{"formula": "Sr₄TeSe₃", "sg": "No. 13", "xc": "r2SCAN+rVV10", "elastic stiffness constant C11 [GPa]": 79.6, "elastic stiffness constant C12 [GPa]": 21.8, "elastic stiffness constant C13 [GPa]": 29.6, "elastic stiffness constant C22 [GPa]": 79.3, "elastic stiffness constant C23 [GPa]": 29.8, "elastic stiffness constant C33 [GPa]": 71.6}
{"formula": "CsCl-type RuSi", "xc": "r2SCAN meta-GGA", "Ru 4d orbital occupancy per atom": 7.6, "EF-referenced center of mass of the occupied Ru 4d partial DOS [eV]": -3.75, "Si 3p orbital occupancy per atom": 2.5, "EF-referenced center of mass of the occupied Si 3p partial DOS [eV]": -5.77}